Calculated properties

Q: What does r2SCAN+rVV10 with HSE06 band edges give for α-Ti$_{3}$AlC$_{2}$ (0001) deposited on cubic GaN (111)A (remark: this method failed a lab check: a barrier's change between two metals on one substrate)?
A: The φ$_{Bn}$ is 1.41 eV and the φ$_{Bp}$ is 1.59 eV.

Task: estimate the r2SCAN with HSE06 band edges result for FeAl on Ge(111) (remark: this method failed its lab check).
Answer: φ$_{Bn}$ 0.42 eV and φ$_{Bp}$ 0.24 eV

Task: estimate the r2SCAN+rVV10 result for orthorhombic Ta$_{3}$N$_{5}$ (001) covered by TiO$_{2}$ (101) [I4$_{1}$/amd].
Answer: work of separation W$_{sep}$ 2.16 J m-2, closest atomic contact across the interface 1.91 Å and interface dipole 1.63 eV

Q: What does r²SCAN give for the interface between ZrOs and ZnO (10-10)?
A: The specific interfacial energy is -1.12 J m-2.